## SrPtO3 (space group Cmcm)
MACE-MPA-0 (machine-learned potential) results
bulk modulus: 129 GPa

## NiTa (space group P4/nmm)
LDA results
bulk modulus: 244 GPa

## Zr3Cu3SiGe2 (space group P-62m)
PBEsol results
bulk modulus: 148 GPa

## Y6Cd2AlIn3 (space group I4mm)
PBEsol results
bulk modulus: 66 GPa

## Mg3ZnO2S2 (space group C2)
PBEsol results
bulk modulus: 88 GPa

## LiPd2Cu9 (space group P-3m1)
HSE06 results
bulk modulus: 117 GPa

## La2PdGa (space group Amm2)
PBEsol results
bulk modulus: 62 GPa

## SrSn3Se4 (space group Pm-3m)
PET-OMAD-S (machine-learned potential) results
bulk modulus: 45 GPa

## Mg2NiAl3 (space group P6_3/mmc)
PET-OMat-S (machine-learned potential) results
bulk modulus: 79 GPa

## HfTa3Si2 (space group Fmm2)
PBEsol results
bulk modulus: 205 GPa

## Hf2Zr2CN3 (space group Pmm2)
PBEsol results
bulk modulus: 268 GPa

## Pd6TeSe3 (space group R3)
PBEsol results
bulk modulus: 103 GPa

## Ba2AgO3 (space group Immm)
PBEsol results
bulk modulus: 88 GPa

## NaFeS2 (space group C2/m)
HSE06 results
remark: not the ground state; doubtful: it relaxed to a cell whose proportions differ from the given one's by over 8%
bulk modulus: 42 GPa

## KRbMg2As2 (space group P4mm)
PET-OMAD-S (machine-learned potential) results
bulk modulus: 26 GPa

## Zr2SbS (space group R3m)
PBEsol results
bulk modulus: 125 GPa

## Au2InSn3 (space group P-4m2)
PBEsol results
bulk modulus: 77 GPa

## Nb2W3C2N3 (space group P-6m2)
PBEsol results
bulk modulus: 367 GPa

## Pt5Sn (space group C2/m)
PBEsol results
bulk modulus: 247 GPa

## V3Re5 (space group P4/mmm)
PET-OMat-S (machine-learned potential) results
bulk modulus: 285 GPa

## Ni4NbWAl6 (space group C2/m)
PET-OMat-S (machine-learned potential) results
bulk modulus: 153 GPa

## MgCu2Zn3 (space group P6/mmm)
PET-OMAD-S (machine-learned potential) results
bulk modulus: 94 GPa

## Ni3PdAg (space group C2/c)
EAM (force field) results
bulk modulus: 131 GPa

## Al2VAsO8 (space group F-43m)
PBEsol results
bulk modulus: 200 GPa

## Ti2NbIr (space group P4_2/mmc)
PBEsol results
bulk modulus: 202 GPa

## Ba2AlNbO6 (barium aluminum niobate) (space group Fm-3m)
PBEsol results
bulk modulus: 173 GPa

## ZnTiF6 (zinc hexafluorotitanate) (space group Fm-3m)
PBEsol results
bulk modulus: 92 GPa

## Mg3Sc3Pt2 (space group P-62m)
PET-OMat-S (machine-learned potential) results
bulk modulus: 77 GPa

## LaPd2Si (space group R-3m)
HISS results
bulk modulus: 106 GPa

## TaRhNiAu (space group I-4m2)
MACE-MPA-0 (machine-learned potential) results
bulk modulus: 252 GPa

## Al5P3Sb2 (space group R3m)
PBEsol results
bulk modulus: 70 GPa

## YTi2Al4 (space group I4/mmm)
MACE-MPA-0 (machine-learned potential) results
bulk modulus: 88 GPa